amorphous HfO2 with a surface F density of 6.7 nm⁻², reaction F* + Hf(MeCp)2Me(OMe) → Me* + Hf(MeCp)2F(OMe) (Hf(MeCp)2Me(OMe) = methoxo(methyl)bis(methylcyclopentadienyl)hafnium), 10 Pa gas pressure, 1.19 nm² cell by transition-state theory on HSE06-D3(BJ)//r2SCAN+rVV10 (remark: r2SCAN+rVV10 missed its lab check on sticking probabilities; a lower path may exist; one patch of a glass that a learned potential made; the slab has a lower form; with estimated vibrations) → log10 of the rate constant from the adsorbed state in s⁻¹ at 250 °C -3.2